Calculated properties

Y3ZrO6 (space group R-3) | HSE06 with spin-orbit coupling | valley splitting Δ<sub>v</sub> of the valence band edge at the HSE06 level: 0.000 meV | relative weight of the Rashba component in the HSE06 conduction-band-edge spin texture: 0.00 % | Rashba-like share of the spin pattern at the top of the valence band (HSE06 hybrid functional): 0.00 %